First-principles data

- Al5Cu3Ru2 [P4/mmm, no. 123], Zn dopant on an Al site (Zn_{Al}) (next to 6 Al and 8 Ru), 1 in 20: r2SCAN DOS within ~0.4 eV of EF 0.322 states/eV per atom
- NbNO [I41md], (110) surface, 4.2 Å film: PBE mean NN distance 1.877 Å, vertical distance between the film's topmost and bottommost nuclei 3.663 Å, closest atom–atom distance 1.866 Å
- Sb [Fm-3m, no. 225]: r2SCAN DOS within ~0.4 eV of EF 0.704 states/eV per atom
- Si2CGe(11-20) surface [R3m, no. 160], 3.6 Å film: PET-OMat-S (machine-learned potential) E_surf 0.8 J m-2
- BaMg2 [P63/mmc], (10-10) surface, 17.0 Å film: PBEsol DOS within ~0.2 eV of EF 0.910 states/eV per atom
- Ga-I(010) surface, 3.9 Å film: PBE+D3(BJ) electron work function 4.0 eV; vs lab value: Ga (Cmce): work function 4.25 eV
- NbHfS4 [P2/m, no. 10]: LDA DOS within ~0.4 eV of EF 0.385 states/eV per atom
- ε-Fe3N, neutral N monovacancy (V_{N}), 24-atom cell: PBE average outward displacement of the defect's nearest neighbors -0.045 Å, largest displacement of a host atom 0.047 Å
- ZrHfO4 [I-4m2, no. 119]: HSE06@PBE theoretical bandgap energy 6.0 eV
- β-Si3N4 [P63/m], (0001) surface, 5.9 Å film: PW91 (remark: doubtful: it includes the strain energy of another functional's geometry) E_surf 2.6 J m-2; vs lab value: Si3N4 (phase not stated): mean surface energy 1.8 J/m² (powder, clean, not oxidised)
- SnAuY [P6_3mc, no. 186], neutral Au monovacancy (V_{Au}), 36-atom cell, from the pure elements: PBEsol formation enthalpy 1.7 eV
- GaAlCu2O4(11-20) surface [P-3m1, no. 164], 5.9 Å film: r2SCAN+D3(BJ)-ATM VBM depth below vacuum 4.8 eV
- InCuSe2(100) surface [Pmn2_1, no. 31], 6.2 Å film: PET-MAD-S 1.6 (machine-learned potential) E_surf 0.4 J m-2
- Zn2Cd2Se2STe [Pmm2]: PBEsol+D3(BJ) theoretical bandgap energy 0.5 eV
- Cu2InGaO4 [P-3m1], (11-20) surface, 8.0 Å film: revPBE+D3(BJ) electron affinity 4.3 eV
- Al3PAs2 [I-4m2, no. 119]: r2SCAN (remark: doubtful) me* 0.33 mₑ
- SnSe2, neutral Se monovacancy (V_{Se}) in a sheet, 36-atom cell: PBEsol (remark: doubtful) net spin magnetic moment per cell 0.385 μB, maximum local spin moment 0.012 μB
- InGa4P5 [Cm], (010) surface, 3.9 Å film: HSE06@PBE theoretical bandgap energy 2.6 eV
- SnSi3(11-20) surface [P3m1, no. 156], 6.1 Å film, hydrogen-capped: HSE03 electron affinity 2.9 eV
- SnOS(001) surface [P2_13, no. 198], 8.6 Å film: HSEsol electron affinity 5.2 eV
- MoReS2Se2 [P1]: PBE+D3(BJ) a 3.171 Å, lattice parameter b 5.543 Å, cell parameter along the c axis 12.83 Å
- Zr4Al2SbP [Pm]: PBE theoretical bandgap energy 0.0 eV
- GaInPSb(11-20) surface [P3m1, no. 156], 4.3 Å film: PBE theoretical Eg^dir 1.504 eV
- ZrHfH4(010) surface [C2/m, no. 12], 7.0 Å film: r2SCAN (remark: doubtful: it includes the strain energy of another functional's geometry) E_surf 1.9 J m-2
- W3S5Te, neutral W vacancy (next to 5 S and 1 Te) in a sheet, 27-atom cell: PBEsol (remark: doubtful) VBM depth below vacuum 4.9 eV
- Sn4Se7S [R3m, no. 160]: PBEsol atomic volume 26 Å³/atom
- Sn2HfSe6 [C2/m, no. 12]: optB88-vdW atomic volume 27 Å³/atom
- RuNiCoSi6 [Imm2, no. 44]: PET-OMat-S (machine-learned potential) atomic volume 14 Å³/atom
- MoW3S4Se4 [Pmm2, no. 25], neutral Se monovacancy (V_{Se}) (next to 1 Mo and 2 W), 24-atom cell: GFN1-xTB (tight binding) theoretical largest spacing between adjacent energy levels near the Fermi level 0.572 eV, theoretical HOMO-LUMO gap 0.572 eV
- Ga2InAsSb2 [I-4m2]: MACE-MPA-0 (machine-learned potential) enthalpy of formation 0.0 eV per atom
- 2H-SnS2 [P-3m1], sheet, 1 layer: HSE06@PBE electron affinity 4.9 eV; vs lab value: SnS2 (P-3m1): electron affinity 4.24 eV
- trigonal Te, under +1% of biaxial strain in the (0001) plane: r2SCAN+rVV10 theoretical largest spacing between adjacent energy levels near the Fermi level 0.206 eV, theoretical HOMO-LUMO gap 0.206 eV; vs lab value: unstrained Te (P3121): band gap 0.34 eV (300 K)